DFT results

The reaction YCl3(PEt3)* + 3 H* (on O) → Y vacancy holding 3 H + YCl3(PEt3)(g) at a top Y atom (originally bonded to 5 O) on bare bixbyite Y2O3(111) (1.94 nm² cell) was studied in RPBE//r2SCAN+rVV10 (remark: not checked against measurements; a state may be metastable), where its E_des of the etch product equals 3.59 eV. Within RPBE//r2SCAN+rVV10, the reaction HfH3* + F* → Hf vacancy + HfH3F(g) at a top Hf atom (originally bonded to 6 F; already out on the surface, 6.3 Å from its lattice site) on m-HfO₂(1̄11) fluorinated to 18.3 F per nm² (rebuilt surface, 1.31 nm² simulation cell) (remark: not checked against measurements; includes a rearrangement of the surface; the surface has many rebuilt forms, and lower ones may exist; the surface is metastable, as it has a lower form) is found to have an E_des of the etch product of 0.86 eV. Within HSE06-D3(BJ)//r2SCAN+rVV10, the reaction Zn(acnac)2* → Zn vacancy + Zn(acnac)2(g) (acnac = 4-iminopent-2-en-2-olate) at a top Zn atom (originally bonded to 4 F and 1 O) on fluorinated (101̄0) facet of wurtzite-phase ZnO carrying 11.9 F per square nanometre (in-plane supercell area: 1.34 nm2) (remark: not checked against measurements; the surface is metastable, as it has a lower form) is found to have an E_des of the etch product of 2.91 eV. Within RPBE//r2SCAN+rVV10, the reaction Cu* + Br* → Cu vacancy + CuBr(g) at a top Cu atom (originally bonded to 3 Br) on (110) surface of CuBr (in-plane supercell area: 1.78 nm2) (remark: not checked against measurements; the whole slab distorted, so it may not be the real surface) is found to have an E_des of the etch product of 1.54 eV. Within rev-vdW-DF2//r2SCAN+rVV10, the reaction Ag(HCOO)* → Ag vacancy + Ag(HCOO)(g) at a top Ag atom (originally bonded to 4 Cl) on AgCl(100) (1.81 nm² cell) (remark: not checked against measurements; the whole slab distorted, so it may not be the real surface) is found to have an E_des of the etch product of 2.23 eV. Within rev-vdW-DF2//r2SCAN+rVV10, the reaction Hf(NH3)* + 4 F* → Hf vacancy + HfF4(NH3)(g) at a top Hf atom (originally bonded to 6 F) on amorphous-state HfOF₂ (in-plane supercell area: 1.39 nm2) (remark: not checked against measurements; a state may be metastable; one site of one small amorphous model) is found to have an E_des of the etch product of 2.54 eV. Within HSE06-D3(BJ)//r2SCAN+rVV10, the reaction Ga(Me2amd)* + 2 F* → Ga vacancy + GaF2(Me2amd)(g) (Me2amd = N,N'-dimethylacetamidinate) at a top Ga atom (originally bonded to 6 F) on six-coordinated surface site of GaF₃(011̄2) (in-plane supercell area: 2.01 nm2) (remark: not checked against measurements) is found to have an E_des of the etch product of 4.82 eV. The reaction SnI* + 3 F* → Sn vacancy + SnF3I(g) at a top Sn atom (originally bonded to 5 O and 1 F) on fluorine-terminated rutile SnO₂(110) at 9.3 F nm⁻² (in-plane supercell area: 1.29 nm2) was studied in r2SCAN+rVV10 (remark: not checked against measurements; sensitive to the slab's thickness), where its E_des of the etch product equals 5.64 eV. Within HSE06-D3(BJ)//r2SCAN+rVV10, the reaction AlCl3(PEt3)2* + 3 H* (on O) → Al vacancy holding 3 H + AlCl3(PEt3)2(g) at a top Al atom (originally bonded to 3 O) on clean α-Al₂O₃(0001) (in-plane supercell area: 1.37 nm2) (remark: not checked against measurements; a state may be metastable; crowded by its periodic images) is found to have an E_des of the etch product of 3.34 eV. The reaction Mn(acnac)* + Cl* → Mn vacancy + MnCl(acnac)(g) (acnac = 4-iminopent-2-en-2-olate) at a top Mn atom (originally bonded to 5 Cl) on MnCl2(10-14) (1.58 nm² cell) was studied in ωB97M-V//r2SCAN+rVV10 (remark: not checked against measurements), where its E_des of the etch product equals 2.76 eV. The reaction Sc(OCH3)3* + 3 H* (on O) → Sc vacancy holding 3 H + Sc(OCH3)3(g) at a top Sc atom (originally bonded to 5 O) on adsorbate-free Sc₂O₃(111) (bixbyite) (in-plane supercell area: 1.67 nm2) was studied in ωB97M-V//r2SCAN+rVV10 (remark: not checked against measurements), where its E_des of the etch product equals 6.30 eV. The reaction Ni(PMe3)* + 2 F* → Ni vacancy + NiF2(PMe3)(g) at a top Ni atom (originally bonded to 5 F) on (110) surface of NiF₂ (in-plane supercell area: 1.20 nm2) was studied in r2SCAN+rVV10 (remark: not checked against measurements; a structure isn't fully relaxed; another spin state is close in energy), where its E_des of the etch product equals 6.28 eV. The reaction Cu(NMe2)* + Cl* → Cu vacancy + CuCl(NMe2)(g) at a top Cu atom (originally bonded to 4 Cl) on CuCl2(001) (1.67 nm² cell) was studied in r2SCAN+rVV10 (remark: not checked against measurements; a lower magnetic state may exist), where its E_des of the etch product equals 2.74 eV. The reaction CdCl2* → Cd vacancy + CdCl2(g) at a top Cd atom (originally bonded to 7 F) on (111) surface of CdF₂ (in-plane supercell area: 1.50 nm2) was studied in RPBE//r2SCAN+rVV10 (remark: not checked against measurements), where its E_des of the etch product equals 1.89 eV. The reaction Al(acnac)2* + F* → Al vacancy + AlF(acnac)2(g) (acnac = 4-iminopent-2-en-2-olate) at a top Al atom (originally bonded to 5 F) on α-AlF3(01-12) at its fivefold site (1.92 nm² cell) was studied in rev-vdW-DF2//r2SCAN+rVV10 (remark: not checked against measurements; a state may be metastable), where its E_des of the etch product equals 4.42 eV. Within RPBE//r2SCAN+rVV10, the reaction Hf(OCH3)4* → Hf vacancy + Hf(OCH3)4(g) at a top Hf atom (originally bonded to 6 F) on (1̄11) surface of HfF₄ (in-plane supercell area: 1.78 nm2) (remark: not checked against measurements; a state may be metastable) is found to have an E_des of the etch product of 0.99 eV.